| Crystal | Space group | Theory | Result |
|---|---|---|---|
| MnCo2In8 | Cmmm | DFT (r2SCAN) | mass per unit volume 7.52 g/cm3; cohesive energy Ec 2.90 eV/atom; DOS at EF 0.41 per eV per atom |
| cubic Bi2Au | Pa-3, No. 205 | HSE06 with spin-orbit coupling | theoretical band gap 0.00 eV |
| orthorhombic SnGeO4 | Cmmm, No. 65 | the study of doping limits (r2SCAN, against HSE06's band edges) | n-type Fermi-level pinning position below the conduction band edge -1.84 eV; p-type dopability limit above the valence band edge 0.90 eV; min(n-type doping limit below CBM, p-type doping limit above VBM) -1.84 eV |
| triclinic TiZr3O8 | P-1, No. 2 | hybrid DFT (HSE06) | theoretical band gap 4.78 eV |